Calculated properties

Task: estimate the r2SCAN meta-GGA result for IrNi4La (Cmmm).
Answer: cell volume per atom 14.7 A^3/atom

Task: estimate the r2SCAN meta-GGA result for MoCs3O5 (I4/mmm).
Answer: cell volume per atom 26.0 A^3/atom

Task: estimate the r2SCAN meta-GGA result for Tm3DyO6 (Ia-3).
Answer: formation energy -3.98 eV atom⁻¹

Q: What does r2SCAN meta-GGA give for the (1 -2 1) surface of Sc3La5O12 (P-1)?
A: The E_vac − E_VBM is 5.66 eV.

Q: What does r2SCAN meta-GGA give for Y2HfN3 (Immm)?
A: The total magnetic moment per atom is 0.00 μB/atom.

Q: What does G0W0@r2SCAN (with r2SCAN's spin-orbit coupling added) give for AlGeSe (P-3m1)?
A: The calculated direct QP gap (G₀W₀+SOC) is 1.69 eV and the calculated minimum direct gap minus fundamental gap from G0W0 with spin-orbit coupling is 0.35 eV.

Q: What does r2SCAN meta-GGA give for AlPd3 (I4/mmm)?
A: The cell volume per atom is 14.6 A^3/atom.

Task: estimate the DFT (PBEsol) result for MgNb2O6 (C2).
Answer: total magnetic moment per atom 0.00 μB/atom

Task: estimate the r2SCAN meta-GGA result for the (3 3 1) surface of GaNiSi (F-43m) (no spin).
Answer: surface energy per unit area 1.49 J m-2

Q: What does r2SCAN meta-GGA give for W8VNbTiCsSi22N44 (Pm)?
A: The cell volume per atom is 13.4 A^3/atom.

Task: estimate the r2SCAN+rVV10 result for HgZn2Te3 (Imm2).
Answer: cell volume per atom 30.1 A^3/atom

Q: What does HSE06 with spin-orbit coupling give for ZnMgLi2P2 (I-42d)?
A: The calculated energy band gap is 1.97 eV.

Task: estimate the r2SCAN meta-GGA result for HgTa36Si17C18 (P-6m2).
Answer: total magnetic moment per atom 0.00 μB/atom

Task: estimate the r2SCAN meta-GGA result for Hf2O3S (Pcca).
Answer: mass per unit volume 9.92 g/cc and atomization energy per atom 7.27 eV atom⁻¹

Q: What does r2SCAN meta-GGA give for AlRu6Ti3Si2 (Immm)?
A: The formation energy is -0.93 eV atom⁻¹.

Task: estimate the r2SCAN+rVV10 result for Ba2CBi (Pbam).
Answer: cell volume per atom 38.3 A^3/atom

Task: estimate the r2SCAN meta-GGA result for the (1 0 0) surface of Sc3KO5 (Pnma).
Answer: surface energy per unit area 0.82 J m-2

Q: What does r2SCAN meta-GGA give for AlRuReSi2 (Cmcm)?
A: The total magnetic moment per atom is 0.00 μB/atom.

Q: What does r2SCAN meta-GGA give for the (1 0 0) surface of Sc7HfV7O32C (Fmm2)?
A: The surface energy per unit area is 2.18 J m-2.

Task: estimate the r2SCAN meta-GGA result for LaBiO4 (C2/c).
Answer: formation energy -2.16 eV atom⁻¹

Task: estimate the DD-RSH-CAM with spin-orbit coupling result for Sn2Li2Te3 (P-3m1).
Answer: calculated difference between the lowest direct and fundamental band gaps (E_dir − Eg) in DD-RSH-CAM 0.00 eV

Q: What does r2SCAN meta-GGA give for Fe6GeSb3 (P63/m)?
A: The total magnetic moment per atom is 1.64 μB/atom.

Q: What does r2SCAN+rVV10 give for the (110) surface of Zn3MoO6 (P-421m)?
A: The ionisation potential from a semi-local functional is 7.57 eV and the semilocal electron affinity χ = E_vac − EC is 5.52 eV.

Q: What does r2SCAN+D4 give for Bi2Te3 (P-3m1)?
A: The formation energy is -0.27 eV atom⁻¹.
Experimentally, Bi2Te3 (trigonal, R-3m) has a formation enthalpy of -79 kJ/mol.